First-principles data

compound; symmetry; case; method; remark; result
RuCl4* dissociation to RuCl3* + Cl* on CH3/Ru(0001) with 5.9 CH3 species/nm²; -; cell cross-section 1.02 nm^2; RPBE//rev-vdW-DF2; "the saddle has no imaginary mode on a rigid slab; the layer rearranges into a higher form than its reference, and a lower one may exist"; "E_TS − E_IS, with the adsorbed reactant as initial state 0.24 eV; E_TS relative to the gas-phase reactant -1.67 eV; TS energy shift, covered minus clean surface, gas-referenced 1.96 eV"
reaction Cu(P(CH3)3)(acac)* → Cu(acac)* + P(CH3)3* on Al-terminated θ-CuAl2(001) precovered with 5.5 CH3 per nm²; -; 1.83 nm² cell, acac: acetylacetonate; harmonic transition-state theory on rev-vdW-DF2; "this method missed its lab check on clean surfaces' barriers; the saddle has no imaginary mode on a rigid slab; the surface itself rearranges; the layer rearranges into a higher form than its reference, and a lower one may exist; may be too fast, as any rise to the separated fragments isn't counted; further bonds break past the saddle"; log₁₀ of the reaction probability per gas-surface collision at 300 °C, without blocking by the layer 0.0
titanium trialuminide; I4/mmm; suspended 1.06 nm diameter [001]-oriented nanowire, D0₂₂ structure, 48 atoms per repeat, Al36Ti12; DFT (r2SCAN); "this method missed its lab check on elements' work functions; partly reconstructed from the ideal cut; magnetic here, unlike the bulk, perhaps spuriously"; Φ 4.13 eV
a-In–Ga–Zn–O with cation ratio In:Ga:Zn = 4:1:1; -; "O atom (bonded to 2 In, 1 Ga and 1 Zn; 3.74 Å from the defect) at interstitial H (charge +1; as a hydroxyl; nearest metals In at 2.4 Å, In at 2.6 Å, In at 2.7 Å, Ga at 2.8 Å and Ga at 2.8 Å)"; DFT (r2SCAN); "such values missed their lab check; a learned potential made the glass; includes a lasting rearrangement of the glass"; "¹⁷O C_Q 3.67 MHz; electric field gradient asymmetry parameter 0.47"
first transition state of Mo-O bond breaking in the aqueous etching of MoO3 by H2SO4 (modeled with the MoO2(OH)-OMoO2OH cluster); -; "3 further explicit waters, etchant at 1 mol/L, its parts already together, a path on which the metal first binds the new group; at this point: Mo-O forms"; ωB97M-V/SMD//B3LYP-D4; -; bond order (Wiberg) of the Mo–O linkage to the departing fragment 0.71
surface-hydroxylated m-ZrO2(-111) (4.5 OH_br/nm²); -; "surface Zr atom (bonded to 6 O, and to N of the adsorbate; 1.1 Å below the adsorbate-free surface's top heavy atom) beside intact adsorbed Hf(NMe2)4, surface coverage 0.75 nm⁻²"; r2SCAN ΔSCF on r2SCAN+rVV10 geometries; "its lab check passed, but had no case like this; its calibration, in a metal, may not carry over; a bond of the surface opens; less sure for a transition metal in a compound"; BE(Zr 3d5/2) relative to E_vac of the surface prior to adsorption (single-line experimental calibration) 186.33 eV
bare, unpassivated NiSi(010) (space group No. 62, Pnma setting, b shortest); -; "surface Si atom (bonded to 4 Ni and Si, and to C of the adsorbate; 0.1 Å above the adsorbate-free surface's top heavy atom) beside intact adsorbed CF3, surface coverage 0.89 nm⁻²"; r2SCAN+rVV10; "the thin slab distorts; the surface is metastable, as it has a lower form; at best metastable, as a reacted form is lower"; "shortest Si-Ni bond distance 2.27 Å; d_max(Si–Ni) 2.42 Å; Si-Si bond distance 2.47 Å; length of the Si-C bond to the adsorbed species 1.96 Å"
silicon; Fd-3m; Ag dopant on the Si lattice site at the positive (interstitial) Frank partial, Burgers vector 1/3⟨111⟩, line along ⟨110⟩, fault plane (111), core structure: 5/7 ring, with every atom fourfold, one defect per 15.4 Å of line; HSE06 on r2SCAN geometries; the same calculation in r2SCAN missed its lab check; "defect–dislocation binding energy at E_F = E_V + 0.19 eV, positive for attraction 2.02 eV; defect–dislocation binding energy at E_F = E_V + 0.8 eV, positive for attraction 2.61 eV"
anatase (titania); -; Ni-on-Ti substitution, charge 0, atom: O with 1 Ni at 1.87 Å and 2 Ti at 1.94 Å, 1.9 Å from the defect; DFT (r2SCAN); metastable, as the same atoms form a lower defect; "ground-state Bader charge of O -1.03 e; Bader charge difference Δq of O (defective minus pristine crystal) 0.14 e"
bare α-quartz SiO2(0001), closed by siloxane bridges; -; reaction H2 → H* + H* (dissociative adsorption), 1.44 nm² cell; r2SCAN+rVV10; "not checked against measurements; another bond may react more easily; may be largely strain"; reaction energy ΔE_r with respect to the isolated reactants 2.50 eV
gas-phase ligand-exchange reaction Ta(CH3)3Cl2 + GeH4 → TaH(CH3)2Cl2 + GeH3CH3; -; -; transition-state theory with Eckart tunneling on ωB97M-V//ωB97X-D3(BJ); not checked against measurements; "base-10 logarithm of the high-pressure-limit probability of reaction per collision at 100 °C -26.2; base-10 logarithm of the high-pressure-limit probability of reaction per collision at 200 °C -21.7; base-10 logarithm of the high-pressure-limit probability of reaction per collision at 300 °C -18.8; base-10 logarithm of the high-pressure-limit probability of reaction per collision at 400 °C -16.7"
diamond (carbon); -; O substitutional neighboring a Mg substitutional, charge 0, spin 1, about Cs symmetry, nucleus: Mg with 1 O at 1.73 Å and 10 C at 1.83 to 2.59 Å, part of the defect, 2.43 Å from the atom with the most spin; PBEsol on HSE06 geometries; the ground state is unsure; "²⁵Mg NQCC 27.3 MHz; Voronoi spin population of the atom 0.075 electrons"
tetragonal SrTiO3; I4/mcm; Al on Ti's site next to interstitial H, charge 0, C1 but nearly Cs symmetry; RPBE at r2SCAN's lattice; the perfect host has unstable modes in r2SCAN; "d(H–O) at the defect 0.977 Å; H...O separation between the hydrogen of the defect and the closest acceptor it points towards 1.902 Å; average distance between the defect Al atom and 6 neighboring O atoms 1.919 Å"
NH3 substituting for S in freestanding monolayer 2H-WS2; -; -; r2SCAN+rVV10 + SOC; such values missed their lab check; "(+2/+1) level relative to the valence band maximum -0.84 eV; (+2/+1) level's depth below the conduction band minimum 2.56 eV; absolute (+2/+1) transition level (vacuum level = 0) -6.57 eV"
bulk InF3 crystal; R-3c; etch reaction InF3(s) + 2 H2O(g) → InF(OH)2(g) + 2 HF(g); ωB97M-V//r2SCAN+rVV10; only r2SCAN+rVV10 has a lab check's verdict; overall reaction energy per atom removed 4.01 eV
the reaction Cu(P(CH3)3)Cp(g) + 1/2 O2(g) + NH3(g) → Cu(s) + CpH(g) + P(CH3)3(g) + 1/2 N2(g) + H2O(g); -; -; r2SCAN+rVV10//rev-vdW-DF2; this method missed its lab check, putting depositions too far uphill; "reaction energy from total electronic energies -1.80 eV; reaction free energy ΔG(T = 200 °C, p_i = 1 bar for each gas) -2.52 eV; reaction free energy ΔG(T = 300 °C, p_i = 1 bar for each gas) -2.65 eV; reaction free energy ΔG(T = 400 °C, p_i = 1 bar for each gas) -2.77 eV"
wurtzite gallium(III) nitride; P6_3mc; Cd-on-Ga substitution neighboring a Cd-on-Ga substitution, net spin moment: 3 μB for charge +1, 2 μB for charge 0; DD-r2SCAN; "the spin is unsure; from an extrapolated curve; such barriers missed their lab check, and real ones can be far lower"; "E_b,p (classical, CC diagram, q = 0 before capture) 0.00 eV; nonradiative hole capture barrier in the Marcus approximation, charge state 0 before capture 0.00 eV"
β-Ga2O3 (C2/m) with Se on 4.17% of the Ga sites (1.6×10²¹ cm⁻³); -; periodic array of neutral dopants, site beside 4 O, at the undoped r2SCAN lattice, site symmetry m, no spin-orbit coupling; HSE06 on r2SCAN geometries; "not checked against measurements; another form is close in energy, and other methods may prefer it"; "computed mean energy of the lowest minority-spin impurity band in the gap above the valence band edge 1.23 eV; computed lower band edge of the lowest impurity band in the minority-spin channel inside the gap, above the valence-band top 0.92 eV; computed upper band edge of the lowest minority-channel dopant band within the bandgap, referenced to the VBM 1.33 eV; filling fraction of the lowest-lying minority-spin impurity band within the gap 100 %; Se site-projected fraction of the lowest minority-channel impurity band in the gap 17 %; projected weight on the selenium dopant's neighbours of the lowest minority-spin impurity band in the band gap 66 %"
Al2Ca; Fd-3m; interstitial N next to a vacancy of Ca; LAK + defect scattering theory; "not checked against measurements; a host atom left its site as it relaxed"; dρ_0/dc (c → 0) 20.8 μΩ cm per at.%
ordered Hf0.5Zr0.5O2; Pc; Ta-on-Hf substitution neighboring an Al-on-Hf substitution, polar orthorhombic phase, Hf and Zr in alternate (001) planes, charge -1, spin 1/2, about C1 symmetry, nucleus: Zr with 7 O at 2.08 to 2.29 Å, 3.39 Å from the atom with the most spin; DD-PBE0 on HSE06 geometries; "hardly checked against measurements for such a metal; the isotropic part lacks core polarization"; ⁹¹Zr anisotropic hyperfine coupling constant b (A∥ = a + 2b) 0.66 MHz
a-In–Ga–Zn–O with cation ratio In:Ga:Zn = 2:3:1; -; "O atom (bonded to 2 In, 1 Ga and 1 Zn; 3.59 Å from the defect) at interstitial H (charge -1; as a hydroxyl; nearest metals Ga at 2.6 Å, Ga at 2.6 Å, Ga at 2.8 Å, Ga at 3.4 Å and Zn at 3.4 Å)"; HSE06 on r2SCAN geometries; "such values missed their lab check; a learned potential made the glass; it may ionize in a larger cell; metals trap two of the electrons, and in HSE06 such forms are almost never as stable as charge +1"; ¹⁷O C_Q -2.67 MHz
amorphous indium-gallium oxide (1:5 In:Ga); -; "In atom (bonded to 4 O; 3.21 Å from the defect) at interstitial H (charge +1; as a hydroxyl; nearest metals Ga at 2.3 Å, Ga at 2.5 Å, Ga at 2.7 Å, In at 2.9 Å and In at 3.1 Å)"; DFT (r2SCAN); "not checked against measurements; a learned potential made the glass; without the cell's charged background, about 0.2 eV higher per unit of positive charge; with the core hole its sign may differ"; "initial-state In 1s core-level binding energy shift relative to the In average in the defect-free film 0.33 eV; initial-state contribution to the In 1s binding energy shift, referenced to the same atom with no defect present 0.12 eV"
monolayer H-MoTe2 on a polar monolayer of α-In2Se3; -; 2×2 on √3×√3 cells, rotated by 30°, the polar layer strained to fit, the polar layer's dipole towards H-MoTe2, which lies on its fourfold side; HSE06-D3(BJ) on r2SCAN+rVV10 geometries; not checked against measurements; electrostatic potential difference (top vacuum minus bottom vacuum) 1.406 V
zinc-blende gallium antimonide; -; O-on-Sb substitution, charge +1, C3v symmetry, local vibrational mode: the 2nd highest of 3; DFT (r2SCAN); -; "harmonic wavenumber ν̃ 265 cm-1; vibrational wavenumber in the harmonic approximation using a cell with 64 sites and a single k point 267 cm-1; harmonic LVM frequency with the defect's ¹⁶O replaced by ¹⁸O 256 cm-1"